We ran HSE06 on the Sc-W pair (Sc_Hf–W_Hf) in HfZrO4 (space group Pc) (polar orthorhombic phase, Hf and Zr in alternate (001) planes, charge 0, spin 1/2, about C1 symmetry, nucleus: W with 7 O at 1.94 to 2.23 Å, part of the defect and with the most spin) (remark: transition-metal guests' couplings missed their lab check; the orbital term is left out, and may be large; the isotropic part lacks core polarization; in a test radical the isotropic part was over 25% off the all-electron value) and found that its anisotropic ¹⁸³W hyperfine coupling constant b (A∥ = a + 2b) is -35.5 MHz.